At the DFT-PBEsol level, TaZrC (space group No. 160) shows an elastic Debye temperature of 299.6 K.